Computed values

| formula | system | method | remark | transition-state level on the energy profile, with the gas-phase reactant as zero [eV] | ΔEa,app (covered − clean), with gas-phase reference states [eV] |
|---|---|---|---|---|---|
| MoOCl3(ads) → MoOCl2(ads) + Cl(ads) on Mo(110) at a Cl precoverage of 8.0 nm⁻² | lateral cell area: 1.12 nm² | RPBE//rev-vdW-DF2 | the barrier may be too high, as the path starts above the reactants' lowest state | 2.43 | 5.43 |